Computed values

formula  system  theory  remark  relative Gibbs energy of the pre-reactive complex (25 °C, separated reactants as zero) [kJ/mol]  free energy of the adduct intermediate relative to the isolated reactants at 25 °C [kJ/mol]  free energy of the product complex with respect to the isolated reactants at 25 °C [kJ/mol]
Si-C oxidation in SiF₃-CH₂SiH₃ (SiC or SiCO cluster model) by H₂SO₅, aqueous  3 additional explicit water molecules, 1 M preassociated etchant, stepwise oxidation  ωB97M-V/SMD//B3LYP-D4  this method missed its lab check  25.7  65.9  -290.7